First-principles data

* α-cristobalite SiO2(101) with 4.9 single silanols per nm², band of the antisymmetric deformation of CH3 bonded to Si (6 modes per cell) at the reacting site before the step O-SiMe3* + GaMe3 → O-GaMe2* + SiMe4 (earlier: SiMe3(NMe2) binds at O-H and loses NMe2 as HNMe2), 1.6 nm² cell: rev-vdW-DF2 (remark: such values missed their lab check in r2SCAN+rVV10) mean harmonic wavenumber weighted by IR intensity 1414 cm⁻¹